{"formula": "CaPdF6", "sg": "Fm-3m", "xc": "GW (G₀W₀@r2SCAN)", "calculated band gap [eV]": 6.39}
{"formula": "SbNS2F6", "sg": "C2/m", "xc": "r2SCAN+rVV10", "calculated band gap [eV]": 2.72}
{"formula": "Ba6ZrSe5O3", "sg": "Fmm2", "xc": "HSE06 hybrid DFT", "calculated band gap [eV]": 2.81}
{"formula": "Ca2N2S", "sg": "C2/c", "xc": "HSE06 hybrid DFT", "remark": "doubtful", "calculated band gap [eV]": 0.21}
{"formula": "Ga5AlN6", "sg": "Cmmm", "case": "+2% biaxial strain in (001), no Poisson relaxation", "xc": "HISS", "calculated band gap [eV]": 2.35}
{"formula": "Zr3SSe5", "sg": "P3m1", "case": "under 1 GPa pressure", "xc": "evGW@r2SCAN", "calculated band gap [eV]": 1.06}
{"formula": "MgMn2P2", "sg": "P-3m1", "xc": "r2SCAN meta-GGA", "calculated band gap [eV]": 0.00}
{"formula": "Ca2PtAu", "sg": "P4/mmm", "xc": "HISS", "calculated band gap [eV]": 0.00}